DFT results

crystal, case, theory, remark, result
reaction HMe-amd* → Me-amd* + H* on Si-terminated NiSi2(111), "HMe-amd: N,N'-dimethylacetamidine, Me-amd: N,N'-dimethylacetamidinate", r2SCAN+rVV10//rev-vdW-DF2, the same calculation in rev-vdW-DF2 missed its lab check, "ETS − EIS, with the adsorbed reactant as initial state 0.79 eV; transition-state energy relative to the gas-phase reactant -0.84 eV"
amorphous HfO2 surface at a coverage of 6.7 OH per nm², "C atom (bonded to 2 H and 2 C) of intact adsorbed EtCOOH, 0.84 nm⁻² coverage", HSE06 ΔSCF on r2SCAN+rVV10 geometries, "not checked against measurements; one small patch, and a learned potential made the glass", core-level C 1s binding-energy shift (relative to C bonded to 2 H and 2 C in gaseous EtCOOH) -0.84 eV
added Ru atom in a-SiOCN (11% H), "in the 0 charge state, mean over the most stable site of each cell", r2SCAN, not checked against measurements; the glass is a bond-switching model, dissolution energy relative to bulk Ru 2.95 eV; solution energy relative to a free ruthenium atom -3.32 eV
rutile SnO2, "arsenic substituting for oxygen (As_{O}), under the most favourable growth conditions for the dopant, Δμ_As = -0.01 eV and Δμ_O = -2.73 eV relative to the elemental phases", r2SCAN with HSE06 band edges, a lower state may be missing; not checked against measurements, defect formation energy of the +1 charge state for EF at the valence band edge 2.08 eV; defect formation energy of the 0 charge state for EF at the valence band edge 4.72 eV